PBEsol at r2SCAN's lattice run on 4H-carborundum, complex of S substituting for C and a C vacancy (S_C–V_C), 4H polytype, charge +2, Cs symmetry, atom: the defect's S, with 4 Si as neighbours finished: ωE (stiffest axis, all other atoms clamped) = 391 1/cm